Calculated properties

When HgIn4As4Se (R3m) is calculated with PET-OMat-S+D3(BJ) (machine-learned potential), the shear modulus (Hill average) is 22.45 GPa, the Young's modulus (Hill average) is 58.91 GPa, the elastic constant C11 is 86.87 GPa, the elastic constant C12 is 36.28 GPa, the elastic constant C13 is 32.13 GPa and the elastic constant C33 is 95.83 GPa. We ran PET-OMat-S (machine-learned potential) on Pd2Ni3B2 (C2/m) and found that its shear modulus (Hill average) is 69.31 GPa, its Young's modulus (Hill average) is 186.7 GPa, its Poisson's ratio (Hill average) is 0.347, its longitudinal speed of sound in a polycrystal is 5.655 km/s, its transverse speed of sound in a polycrystal is 2.736 km/s and its elastic Debye temperature is 417.9 K. When Co6Rh (C2/m) is calculated with MACE-MPA-0 (machine-learned potential), the shear modulus (Hill average) is 102.5 GPa, the Young's modulus (Hill average) is 263.5 GPa, the Poisson's ratio (Hill average) is 0.286, the longitudinal speed of sound in a polycrystal is 6.037 km/s, the transverse speed of sound in a polycrystal is 3.306 km/s and the elastic Debye temperature is 485.5 K. When Cd2Hg2SeTe3 (Fmm2) is calculated with PET-OMAD-S (machine-learned potential), the shear modulus (Hill average) is 12.32 GPa, the Young's modulus (Hill average) is 33.74 GPa, the Poisson's ratio (Hill average) is 0.369, the longitudinal speed of sound in a polycrystal is 2.937 km/s, the transverse speed of sound in a polycrystal is 1.339 km/s and the elastic Debye temperature is 140.3 K. We ran MACE-MPA-0 (machine-learned potential) on Co2Cu4AgMg (Pmm2) and found that its shear modulus (Hill average) is 41.05 GPa, its Young's modulus (Hill average) is 109.8 GPa, its Poisson's ratio (Hill average) is 0.337, its longitudinal speed of sound in a polycrystal is 4.604 km/s, its transverse speed of sound in a polycrystal is 2.281 km/s and its elastic Debye temperature is 322.0 K. In experiments on HfNiSn (F-43m), the shear modulus is 65.9 GPa (half-Heusler, isotropic polycrystal, printed as c44, RUS) and the Young's modulus is 161.1 GPa (half-Heusler, polycrystal, RUS). We ran BLYP on half-Heusler HfNiSn (F-43m) and found that its shear modulus (Hill average) is 73.24 GPa, its Young's modulus (Hill average) is 183.9 GPa, its elastic constant C11 is 225.8 GPa, its elastic constant C12 is 74.96 GPa and its elastic constant C44 is 71.82 GPa. We ran SevenNet-0 (machine-learned potential) on Mg2Ti3GaO8 (R-3m) and found that its shear modulus (Hill average) is 53.00 GPa, its Young's modulus (Hill average) is 142.6 GPa, its elastic constant C11 is 210.8 GPa, its elastic constant C12 is 116.4 GPa, its elastic constant C13 is 113.2 GPa and its elastic constant C33 is 288.3 GPa. We ran PET-MAD-S 1.6 (machine-learned potential) on Hf2Nb2Ge3 (C2/m) and found that its shear modulus (Hill average) is 72.95 GPa, its Young's modulus (Hill average) is 186.2 GPa, its Poisson's ratio (Hill average) is 0.276, its longitudinal speed of sound in a polycrystal is 4.869 km/s, its transverse speed of sound in a polycrystal is 2.708 km/s and its elastic Debye temperature is 341.7 K. We ran MACE-MPA-0 (machine-learned potential) on CaScZn2Ge2 (P-3m1) and found that its shear modulus (Hill average) is 40.76 GPa, its Young's modulus (Hill average) is 100.3 GPa, its elastic constant C11 is 141.0 GPa, its elastic constant C12 is 43.01 GPa, its elastic constant C13 is 38.14 GPa and its elastic constant C33 is 71.07 GPa. When NbCu2 (Fd-3m) is calculated with PET-OMat-S (machine-learned potential), the shear modulus (Hill average) is 64.00 GPa, the Young's modulus (Hill average) is 169.1 GPa, the elastic constant C11 is 254.2 GPa, the elastic constant C12 is 109.2 GPa, the elastic constant C44 is 58.90 GPa and the Poisson's ratio (Hill average) is 0.321. When Na5H4F (R-3m) is calculated with PET-MAD-S 1.6 (machine-learned potential), the shear modulus (Hill average) is 23.39 GPa, the Young's modulus (Hill average) is 53.23 GPa, the elastic constant C11 is 56.17 GPa, the elastic constant C12 is 8.46 GPa, the elastic constant C13 is 8.72 GPa and the elastic constant C33 is 56.23 GPa. When AuCu2Sn4 (R-3m) is calculated with PET-OMat-S (machine-learned potential), the shear modulus (Hill average) is 20.37 GPa, the Young's modulus (Hill average) is 55.62 GPa, the elastic constant C11 is 94.60 GPa, the elastic constant C12 is 64.03 GPa, the elastic constant C13 is 48.19 GPa and the elastic constant C33 is 110.1 GPa. When AuAlSnSe4 (I-4) is calculated with PET-MAD-S 1.6 (machine-learned potential), the shear modulus (Hill average) is 5.11 GPa, the Young's modulus (Hill average) is 14.58 GPa, the elastic constant C11 is 45.66 GPa, the elastic constant C12 is 21.56 GPa, the elastic constant C13 is 28.82 GPa and the elastic constant C33 is 51.90 GPa. When ZrIr (P4/mmm) is calculated with PET-OMat-S (machine-learned potential), the shear modulus (Hill average) is 28.06 GPa, the Young's modulus (Hill average) is 80.06 GPa, the elastic constant C11 is 188.7 GPa, the elastic constant C12 is 176.1 GPa, the elastic constant C13 is 165.8 GPa and the elastic constant C33 is 256.4 GPa. We ran MACE-MPA-0+D3(BJ) (machine-learned potential) on HfTi2S6 (P-31m) and found that its shear modulus (Hill average) is 28.25 GPa, its Young's modulus (Hill average) is 69.89 GPa, its elastic constant C11 is 155.9 GPa, its elastic constant C12 is 34.66 GPa, its elastic constant C13 is 14.64 GPa and its elastic constant C33 is 41.89 GPa. When La5InSe4 (I4/m) is calculated with PET-OMat-S (machine-learned potential), the shear modulus (Hill average) is 26.69 GPa, the Young's modulus (Hill average) is 69.11 GPa, the elastic constant C11 is 121.2 GPa, the elastic constant C12 is 32.28 GPa, the elastic constant C13 is 15.44 GPa and the elastic constant C33 is 135.6 GPa. We ran vdW-DF2 on HfSeH2 (R3m) and found that its shear modulus (Hill average) is 56.88 GPa, its Young's modulus (Hill average) is 142.1 GPa, its elastic constant C11 is 197.7 GPa, its elastic constant C12 is 70.04 GPa and its elastic constant C13 is 35.27 GPa. We ran PET-OMat-S (machine-learned potential) on IrPd2 (I4/mmm) and found that its shear modulus (Hill average) is 76.83 GPa, its Young's modulus (Hill average) is 204.3 GPa, its elastic constant C11 is 318.4 GPa, its elastic constant C12 is 121.5 GPa, its elastic constant C13 is 167.2 GPa and its elastic constant C33 is 253.8 GPa. We ran PET-MAD-S 1.6+D3(BJ) (machine-learned potential) on Ba2TiSnO6 (P4/mmm) (constrained to the Ba2ZrSnO6 lattice) and found that its shear modulus (Hill average) is 89.95 GPa, its Young's modulus (Hill average) is 215.2 GPa, its elastic constant C11 is 220.9 GPa, its elastic constant C12 is 63.09 GPa, its elastic constant C13 is 69.01 GPa and its elastic constant C33 is 218.4 GPa. We ran HSE12s on MgSc2Fe (P4/mmm) (remark: doubtful: differences from other cells or methods may come from unequal k-meshes, smearings or other settings) and found that its shear modulus (Hill average) is 62.92 GPa, its Young's modulus (Hill average) is 146.4 GPa, its elastic constant C11 is 185.4 GPa, its elastic constant C12 is 12.98 GPa, its elastic constant C13 is 42.43 GPa and its elastic constant C33 is 100.0 GPa. We ran PET-OMAD-S (machine-learned potential) on CaIn2PbCl6 (R3) and found that its shear modulus (Hill average) is 5.57 GPa, its Young's modulus (Hill average) is 15.32 GPa, its elastic constant C11 is 34.07 GPa, its elastic constant C12 is 25.20 GPa, its elastic constant C13 is 16.59 GPa and its elastic constant C33 is 18.67 GPa. When CrP2 (P63/mmc) is calculated with PET-OMat-S (machine-learned potential), the shear modulus (Hill average) is 70.12 GPa, the Young's modulus (Hill average) is 177.7 GPa, the elastic constant C11 is 153.9 GPa, the elastic constant C12 is 82.70 GPa, the elastic constant C13 is 88.94 GPa and the elastic constant C33 is 414.0 GPa. We ran MACE-MPA-0 (machine-learned potential) on Mn2Zn2N (P4/mmm) and found that its shear modulus (Hill average) is 37.37 GPa, its Young's modulus (Hill average) is 98.09 GPa, its elastic constant C11 is 107.1 GPa, its elastic constant C12 is 55.06 GPa, its elastic constant C13 is 66.94 GPa and its elastic constant C33 is 254.6 GPa. When LuSF (P4/nmm) is calculated with r²SCAN, the shear modulus (Hill average) is 64.97 GPa, the Young's modulus (Hill average) is 165.4 GPa, the elastic constant C11 is 202.8 GPa, the elastic constant C12 is 84.95 GPa and the elastic constant C13 is 81.55 GPa.